Calculated properties

| formula | symmetry | method | volume [Å3/atom] |
|---|---|---|---|
| Ga2MnNb3C2 | No. 156 | r²SCAN | 13.9 |
| MoCrTlF6 | No. 15 | r2SCAN+U | 18.1 |
| SrCa2Sn9 | P4/mmm | r²SCAN | 27.2 |
| Zn6As5 | No. 167 | r²SCAN | 19.2 |
| FeMn3 | No. 38 | r²SCAN | 13.3 |
| Al4YSr | No. 216 | r²SCAN | 21.7 |
| Cs3I2Cl | No. 164 | r2SCAN+rVV10 | 50.8 |
| Ga9Mn13 | No. 12 | r²SCAN | 14.8 |